DFT results

Within HSE06 on r2SCAN geometries, an O atom (bonded to 1 Ga and 2 Zn at 1.86 to 1.93 Å) in amorphous GaZnO_x (Ga/Zn = 2/1) (defect-free, quenched sample 3) (remark: such values missed their lab check; a learned potential made the glass) is found to have an electric quadrupole coupling constant C_Q of the O-17 nucleus of 4.34 MHz.
An O atom (bonded to 2 In and 2 Zn; 3.59 Å from the defect) at an O vacancy with one H 4.6 Å away (charge +1; as H on metal; the missing O was bonded to 1 In and 3 Zn; the metals nearest to the vacant site are Zn at 1.9 Å, Zn at 2.3 Å, In at 2.6 Å, Zn at 2.9 Å and Ga at 3.2 Å) in melt-quenched amorphous InGaZnO4 (quench rate 270 K/ps) was studied in r²SCAN (remark: such values missed their lab check; a learned potential made the glass; includes a lasting rearrangement of the glass), where its electric quadrupole coupling constant C_Q of the O-17 nucleus equals -1.95 MHz and its quadrupole asymmetry parameter η equals 0.39.
An O atom (bonded to 1 In, 2 Ga and 1 Zn at 1.87 to 2.33 Å) in amorphous In-Ga-Zn-O (In:Ga:Zn = 1:4:1) (defect-free, quenched sample 8) was studied in HSE06 on r2SCAN geometries (remark: such values missed their lab check; a learned potential made the glass; the sign means little, as η is near 1), where its electric quadrupole coupling constant C_Q of the O-17 nucleus equals -3.61 MHz.
An O atom (bonded to 2 In and 2 Ga; 3.62 Å from the defect) at interstitial H (charge -1; as H on metal; nearest metals In at 1.8 Å, Ga at 2.4 Å, Ga at 2.9 Å, In at 2.9 Å and Zn at 3.0 Å) in amorphous In-Ga-Zn-O (In:Ga:Zn = 3:2:1) was studied in LAK on r2SCAN geometries (remark: such values missed their lab check; a learned potential made the glass; usually not the lowest form at this charge), where its electric quadrupole coupling constant C_Q of the O-17 nucleus equals 2.43 MHz.
Within r²SCAN, an O atom (bonded to 5 Zn; to 4 Zn without the defect; 3.28 Å from the defect) at interstitial H (charge -1; as a hydroxyl; nearest metals Zn at 2.4 Å, Zn at 2.4 Å, Zn at 2.7 Å, Zn at 2.7 Å and Zn at 3.0 Å) in amorphous InZnO_x (In/Zn = 1/5) (remark: such values missed their lab check; a learned potential made the glass; it may ionize in a larger cell; metals trap two of the electrons, and in HSE06 such forms are almost never as stable as charge +1; includes a lasting rearrangement of the glass) is found to have an electric quadrupole coupling constant C_Q of the O-17 nucleus of -2.04 MHz and a quadrupole asymmetry parameter η of 0.79.
An O atom (bonded to 3 Ga at 1.84 to 2.13 Å) in amorphous InGaO_x (In/Ga = 2/1) (defect-free, quenched sample 3) was studied in HSE06 on r2SCAN geometries (remark: such values missed their lab check; a learned potential made the glass), where its electric quadrupole coupling constant C_Q of the O-17 nucleus equals 5.13 MHz.
An O atom (bonded to 4 Ga at 1.90 to 2.08 Å) in amorphous InGaO_x (In/Ga = 1/5) (defect-free, quenched sample 7) was studied in r²SCAN (remark: such values missed their lab check; a learned potential made the glass), where its electric quadrupole coupling constant C_Q of the O-17 nucleus equals 2.28 MHz and its quadrupole asymmetry parameter η equals 0.71.
An O atom (bonded to 4 Zn; 3.12 Å from the defect) at an O vacancy (charge 0; the missing O was bonded to 1 In and 2 Zn; nearest metals Zn at 1.6 Å, Zn at 1.6 Å, In at 1.9 Å, Zn at 3.3 Å and Zn at 3.4 Å) in amorphous In-Zn oxide (In:Zn = 1:2) was studied in HSE06 on r2SCAN geometries (remark: such values missed their lab check; a learned potential made the glass), where its electric quadrupole coupling constant C_Q of the O-17 nucleus equals -3.40 MHz.